First-principles data

Task: estimate the PBEsol+D3(BJ) result for Sn4C2TeSe [P-6m2].
Answer: N(E) within ~0.2 eV of E$_{F}$ 0.386 states/eV per atom

Task: estimate the r2SCAN meta-GGA result for Ag$_{3}$Al$_{3}$Ba$_{2}$SrY$_{3}$ [Imm2] (on the lattice of Ba2SrY3Ag3In3).
Answer: average nearest-neighbor distance 3.276 Å and ⟨d⟩ from the Al site to its 14 NNs 3.605 Å

Task: estimate the DFT (PBEsol) result for MgO$_{5}$V$_{2}$ [Cmcm].
Answer: N(E) within ~0.4 eV of E$_{F}$ 0.491 states/eV per atom, degree of spin polarisation around E$_{F}$ 92.69 % and maximum atom-resolved spin moment 1.020 μB

Task: estimate the r2SCAN meta-GGA result for AlSb [R-3m] (at 4 GPa).
Answer: a-axis lattice constant 3.186 Å, unit-cell parameter c 14.52 Å, density ρ 5.805 g/cm³, average nearest-neighbor distance 3.040 Å, minimum first-shell distance around Al 3.040 Å and first-shell Al bond distance (max.) 3.186 Å
Measurements on AlSb (sphalerite, F-43m) at ambient pressure find a density of 4.218 g/cm³.

Task: estimate the rVV10 result for β-O [R-3m] (-1% biaxial strain in the (0001) plane).
Answer: magnetic moment per atom 1.00 Bohr magnetons per atom

Q: What does PET-OMat-S (machine-learned potential) give for Na2In2S3Te [C2]?
A: The mean atomic volume is 30.0 Å^3/atom.

Task: estimate the r2SCAN+rVV10 result for CuNi$_{2}$Sc$_{3}$ [P-3m1].
Answer: E$_{f}$ -0.41 eV atom⁻¹

Q: What does vdW-DF3-opt2 give for Al$_{2}$C$_{2}$TaTi$_{3}$ [P3m1] (+1.5% biaxial strain in the (10-10) plane)?
A: The N(E) within ~0.2 eV of E$_{F}$ is 0.373 states/eV per atom.

Q: What does sX-LDA give for BeLi$_{2}$SiTe$_{4}$ [P1]?
A: The theoretical smallest direct gap is 0.959 eV.

Q: What does AM05 give for Ba2TiSnO6 [Fm-3m] (-2.25% biaxial strain in the (001) plane)?
A: The mean atomic volume is 13.1 Å^3/atom.

Q: What does BEEF-vdW give for Au3Sn [Fm-3m]?
A: The N(E) within ~0.2 eV of E$_{F}$ is 0.210 states/eV per atom, the C$_{11}$ is 75.92 GPa, the C$_{12}$ is 84.51 GPa and the C$_{44}$ is 16.38 GPa.

Q: What does TASK give for K2NiF4-type Ca$_{2}$GeO$_{4}$ [I4/mmm]?
A: The electron band mass is 0.49 m_e.

Task: estimate the OFR2 result for AgAlSc$_{4}$Se$_{8}$ [P-42m] (+1.2% uniaxial strain along [100]).
Answer: electron band mass 2.71 m_e

Q: What does DFT-LDA give for Li$_{2}$MgS$_{3}$SeZr [Pm]?
A: The directionally averaged hole effective mass (harmonic mean) is 0.680 m_e.

Q: What does r2SCAN meta-GGA give for IrNiSn$_{2}$Sr [P4/nmm]?
A: The E$_{f}$ is -0.48 eV atom⁻¹.

Q: What does TM give for ordered In$_{0.5}$Al$_{0.5}$S [Cm]?
A: The directionally averaged hole effective mass (harmonic mean) is 0.402 m_e.

Task: estimate the DFT (PBEsol) result for O$_{6}$ThTiZr [Cm] (-1.6% uniaxial strain along [100]) (remark: doubtful).
Answer: electron band mass 2.75 m_e

Task: estimate the r2SCAN meta-GGA result for Pb$_{2}$SSe$_{3}$Sn$_{2}$ [P3m1] (at 1.5 GPa).
Answer: a-axis lattice constant 5.021 Å, unit-cell parameter c 12.11 Å, density ρ 5.781 g/cm³, average nearest-neighbor distance 2.855 Å, minimum first-shell distance around Pb 2.901 Å and first-shell Pb bond distance (max.) 3.236 Å

Task: estimate the Stillinger-Weber (force field) result for HgZn2Te3 [Imm2].
Answer: K$_{0}$ 48 GPa

Task: estimate the SevenNet-l3i5 (machine-learned potential) result for LaLiO$_{6}$Ru$_{2}$ [P4/mmm].
Answer: lowest q = 0 optical phonon frequency ν$_{opt}$ (minus sign if imaginary) -261.8 cm-1

Q: What does DD-r2SCANH+SOC give for Mg$_{2}$S$_{2}$Se$_{3}$Zn$_{3}$ [Imm2] (-1% biaxial strain in the (010) plane)?
A: The theoretical smallest direct gap is 3.582 eV.

Task: estimate the HSE06+BSE result for α-CF$_{4}$ [C2/c].
Answer: lowest direct exciton binding energy 3.407 eV, lowest bright exciton energy 9.575 eV and n$_{BSE}$(589 nm) 1.336

Task: estimate the HSE06 hybrid DFT result for CaZnBiSb [I4/mmm] (+1% biaxial strain in the (100) plane).
Answer: theoretical band-gap energy 0.00 eV

Task: estimate the r2SCAN meta-GGA result for Co$_{2}$Fe$_{3}$Mn$_{2}$ [Cm] (+3.6% shear strain between [010] and [001]).
Answer: N(E) within ~0.2 eV of E$_{F}$ 0.553 states/eV per atom, degree of spin polarisation around E$_{F}$ -48.67 % and maximum atom-resolved spin moment 3.515 μB